DFT results

Calculations on BaNi in Cmcm with r2SCAN meta-GGA yield a magnitude of e²qQ/h at the Ni site of 5.89 MHz and a highest Ni NQR frequency of 3.15 MHz.
With r2SCAN meta-GGA, we obtain for BaY5Ag6 in Cmmm a width of the hyperbolic region of 0.00 eV and an average interband contribution to Im(ε) in the 800–2500 nm range of 29.
With r2SCAN+rVV10, we obtain for C15H20N2O2 in C2 a 2p orbital population per N atom (occupied states) of 3.9 and a centroid of the occupied N 2p PDOS (E_VBM = 0) of -5.03 eV.
With r2SCAN+rVV10, we obtain for BaSr2Al2 in Cmc21 (remark: metallic, and in good metals electrons carry most of the heat) a bulk modulus divided by modulus of rigidity of 1.90, a speed of sound (longitudinal) of 3.31 km s⁻¹, a shear-wave speed cs of 1.84 km s⁻¹, a Debye-averaged speed of sound of 2.05 km s⁻¹, a Debye temperature of 178 K and a lower limit of lattice thermal conductivity of 0.33 W m-1 K-1.